Calculated properties

Ti(OH)₃-NHTi(OH)₃ + H₃PO₄ reaction in water (Ti–N cleavage, cluster model of an oxidized Ti nitride surface), 1 M etchant, 3 more waters treated explicitly, bond from the metal to the incoming group forms first
functional: PBE0-D3(BJ)/SMD//B3LYP-D4
remark: this method missed its lab check; includes the metal's uptake of water; the metal may hold too few waters; forms with a further bridge, which can be much lower, were left out
Gibbs energy of the reactant complex relative to the separated reactants (25 °C): -44.9 kJ/mol
Gibbs energy of the first transition state relative to the separated reactants (Ti-O forms, 25 °C): -19.4 kJ/mol
Gibbs energy of the intermediate relative to the separated reactants (with the bond whole and a new group other than water on the metal, 25 °C): -66.2 kJ/mol
Gibbs energy of the product complex relative to the separated reactants (25 °C): -117.6 kJ/mol